First-principles data

DFT (PBE) gives InGaAl2N4 in P3m1 (+2% biaxial strain in the (0001) plane) an out-of-plane strain normal to (0001) of -1.022 %.